Calculated properties

Within LDA, AgZn2GaTe4 (space group I-42m) (remark: without LO-TO splitting) is found to have an ω_max(Γ) of 220 cm-1.